| compound | space group | system | theory | result |
|---|---|---|---|---|
| C26H22Ag2F14O4S2 | P-1 | - | r2SCAN+rVV10 | average QTAIM atomic volume of Ag 19.3 Å3; average QTAIM atomic volume of H 6.4 Å3; average QTAIM atomic volume of C 8.5 Å3; average QTAIM atomic volume of O 15.2 Å3; average QTAIM atomic volume of S 19.4 Å3; average QTAIM atomic volume of F 14.9 Å3 |
| TbWO4Br | P-1 | - | r2SCAN meta-GGA | V/N 18 Å^3/atom |
| orthorhombic CaAg2Al | Pnma | - | r2SCAN meta-GGA | average QTAIM atomic volume of Ca 14.6 Å3; average QTAIM atomic volume of Ag 27.6 Å3; average QTAIM atomic volume of Al 14.3 Å3 |
| tetragonal HfNbSn | P4/nmm | tin-119 Mössbauer spectra | r2SCAN meta-GGA | chemical isomer shift of tin relative to SnO2 or CaSnO3 1.58 mm/s; Sn quadrupole splitting 0.35 mm/s; Vzz(Sn) -4.19 ×10²¹ V/m²; asymmetry parameter η of the Sn EFG tensor 0.00 |
| monoclinic C8H8BrNO2 | P2_1 | - | r2SCAN+rVV10 shifted to the HSE06 gap | static refractive index n(0) 1.80; optical dielectric constant 3.26; 589 nm refractive index 1.87; birefringence Δn at long wavelengths 0.379; 589 nm birefringence 0.433; Abbe coefficient 15 |
| orthorhombic Co5Ir | Amm2 | - | r2SCAN meta-GGA | DOS at the Fermi level 0.80 per eV per atom |
| monoclinic La6P2Te3Se | C2/m | - | r2SCAN+rVV10 | ρλ product along the least favorable axis 46.4 ×10⁻¹⁶ Ω m² |
| Zr3Pt5 | P4/mmm | - | r2SCAN meta-GGA | interband ε2 at 3 eV 17; interband ε2 at 5 eV 15 |